First-principles data

chalcopyrite AlCuS₂, Mg_{Al}; r2SCAN with HSE06 band edges; acceptor ionization energy (0/-) 0.12 eV; transition level ε(0/-) measured down from the CBM 3.03 eV